When W_Ga+H near the a-SiO₂/a-InGaZnO₄ interface (model 2) (within non-crystalline InGaZnO₄, 1.8 Å from interface no. 1) is calculated with r²SCAN (remark: one site in one model; one charge is only metastable; the glass itself may hold the carrier; the passivant doesn't stay bonded at the defect; includes a wider rearrangement of the stack; an unsure charge correction; not checked against measurements), the trap energy E_T − E_V for the +4/+3 transition, with respect to the a-InGaZnO₄ valence band is 2.29 eV, the trap energy E_T − E_V for the +4/+2 transition, with respect to the a-InGaZnO₄ valence band is 1.89 eV and the trap energy E_T − E_V for the +2/+1 transition, with respect to the a-InGaZnO₄ valence band is 2.26 eV.